Calculations on CdV2O4 (Fd-3m) with TASK (remark: not the ground state) yield a net moment of 0.6 μB per atom.
With r²SCAN, we obtain for Y2AgSn (P4/mmm) a lattice constant a of 5.046 Å, a lattice constant c of 3.979 Å, a density of 6.627 g/cm³ and a mean distance to the nearest neighbour of 3.213 Å.
With GGA-PBEsol, we obtain for Pt2In2Sn (P-3m1) a volume of 20 Å³ per atom.
With r²SCAN, we obtain for cadmium diarsenide (I4122) (-1.6% [001] uniaxial strain) (remark: without LO-TO splitting) a top optical phonon of 256 cm⁻¹.
With GGA-PBEsol, we obtain for Mg2Cd2HgSeTe4 (Cm) (-1% equibiaxial strain in (010)) a lowest optical phonon at the zone centre (negative if imaginary) of 21.62 cm⁻¹.
With LDA, we obtain for carbon (Fd-3m) ([001], [110] shear strain component = +2.25%) a lowest optical phonon at the zone centre (negative if imaginary) of 1294 cm⁻¹, a mean electronic relative permittivity of 5.774 and a long-wavelength refractive index (mean over directions) of 2.403. Measurements on unstrained C (diamond, Fd-3m) find an electronic permittivity of 5.66 (square of optical refractive index) and a refractive index of 2.38 (293 K, optical).
Calculations on AlInO2 (I4mm) (+2% [110] uniaxial strain) with GGA-PBEsol yield a static permittivity of 10.
With SevenNet-l3i5 (machine-learned potential), we obtain for MgHfPtZn (F-43m) (under 5 GPa) (remark: without LO-TO splitting) a top optical phonon of 294 cm⁻¹.
With HSE, we obtain for LiAu2ZnAl (P3m1) (remark: without LO-TO splitting) a top optical phonon of 418 cm⁻¹.
Calculations on Ti6Al3CN2 (Cm) with GGA-PBEsol yield a bulk modulus of 156 GPa.
Calculations on Zr4AgGa (I422) (uniaxial [100] strain of -2.4%, laterally clamped) with HISS yield a theoretical band gap of 0.0 eV.
With HSE, we obtain for cadmium carbodiimide (I-42d) (+1.5% equibiaxial strain in (100)) a lattice constant c of 5.690 Å, a density of 3.703 g/cm³, a mean distance to the nearest neighbour of 1.469 Å, a shortest distance from N to its first shell of neighbours of 1.222 Å, a longest distance from N to its first shell of neighbours of 1.222 Å and a strain normal to the (100) plane of -2.866 %.
With MACE-MPA-0 (machine-learned potential), we obtain for Sn7Ge4Si (P3m1) (+1.6% equibiaxial strain in (0001)) an energy relative to the unstrained cell of 3.496 meV/atom and a mean in-plane stress, positive in tension of 1.140 GPa.
Calculations on LuAu2GaS4 (I-4) with r²SCAN (remark: without LO-TO splitting) yield a top optical phonon of 345 cm⁻¹.
Calculations on ZrTaSnSe6 (P3m1) with SCAN+rVV10 yield an energy of formation of -0.9 eV per atom.
With HISS, we obtain for yttrium sesquiselenide (P21/m) (at the lattice parameters of Bi2Se3) a theoretical band gap of 2.6 eV.
Calculations on PdF4 (Fdd2) (+2.4% biaxial strain in the (001) plane) with GGA-PBEsol yield an energy relative to the unstrained cell of 4.040 meV/atom and a mean in-plane stress, positive in tension of 2.193 GPa.
With HSE06+D3(BJ), we obtain for Li2TeSeO6F2 (Cm) a mean electron mass of 0.85 electron masses.
With optB88-vdW, we obtain for wurtzite gallium(III) phosphide (P63mc) (-0.75% equibiaxial strain in (10-10)) an energy relative to the unstrained cell of 1.396 meV/atom and a mean in-plane stress, positive in tension of -1.335 GPa.
With GGA-PBEsol, we obtain for Hg2Zn2S3Te (P3m1) a bulk modulus of 58 GPa.
Calculations on HfZrNb2Ge2 (I4mm) with r²SCAN yield an energy of formation of -0.7 eV per atom.
With SevenNet-l3i5 (machine-learned potential), we obtain for Ti3GaN2 (P63/mmc) an energy of formation of -1.5 eV per atom.
With RPA@r2SCAN, we obtain for RuB (P-6m2) an energy of formation of -0.3 eV per atom.
With GGA-PBEsol, we obtain for IrN2 (P21/c) (-0.75% uniaxial strain along [100]) a lowest optical phonon at the zone centre (negative if imaginary) of 177.5 cm⁻¹.